crystal; space group; theory; energy spacing of the two uppermost valence bands [eV]
CaCuCl3; C2/c, no. 15; r2SCAN+rVV10; 0.01
Li2In2SiSe6; Cc, no. 9; r2SCAN+rVV10; 0.00
RbBBr4; Cmcm, no. 63; r2SCAN+rVV10; 0.00
CaLuCuSe2S; Cmcm, no. 63; DFT (r2SCAN); 0.00
SbSF; Pnma; r2SCAN+rVV10; 0.14
C16H13IN2O; P-1, no. 2; r2SCAN+rVV10; 0.00
sodium sulfite; P-3, no. 147; DFT (r2SCAN); 0.52
ZnTiSiO5; Cc, no. 9; DFT (r2SCAN); 0.00
Cd2SnGeP4; I-4, no. 82; DFT (r2SCAN); 0.06
Ba3In2MoO9; Immm, no. 71; DFT (r2SCAN); 0.23
La2ZnHfO6; R-3; DFT (r2SCAN); 0.05
Li2Sc2ZrS6; C2/m; DFT (r2SCAN); 0.00
Au2ZrTe3; C2/m, no. 12; r2SCAN+rVV10; 0.09
C11H12Cl2N2OS2; P-1, no. 2; r2SCAN+rVV10; 0.05
C6H3CsN2O6; P-1, no. 2; r2SCAN+rVV10; 0.23
K2HgGeBr6; R3, no. 146; r2SCAN+rVV10; 1.17
K2SrCeSe4; P2/m, no. 10; r2SCAN+rVV10; 0.06
Na5Li3Br8; R-3m, no. 166; DFT (r2SCAN); 0.00
WMo3Se4S4; P-6m2, no. 187; r2SCAN+rVV10; 0.08
CuNbO3; Pnma; DFT (r2SCAN); 0.00
KDyGe2O6; C2/c, no. 15; DFT (r2SCAN); 0.03
LiInTeSe; I212121, no. 24; r2SCAN+rVV10; 0.00
Tl2Sr3Br8; C2/m, no. 12; r2SCAN+rVV10; 0.04
Ca2SnS3; P-3m1, no. 164; DFT (r2SCAN); 1.35
KCd2AtO6; R3, no. 146; DFT (r2SCAN); 0.00
In3GaO6; Cmc21, no. 36; DFT (r2SCAN); 0.18
Cs3Y3ZrS8; R-3m, no. 166; r2SCAN+rVV10; 0.00
Cs4Dy3HoSe8; R-3m, no. 166; r2SCAN+rVV10; 0.00
RbLi4NbO5; P-1, no. 2; DFT (r2SCAN); 0.02
RbTlCdSe2; C2/m, no. 12; r2SCAN+rVV10; 0.40
YScTeO6; P-31c, no. 163; DFT (r2SCAN); 0.00
Rb2Y4Cu4S9; C2/m, no. 12; DFT (r2SCAN); 0.00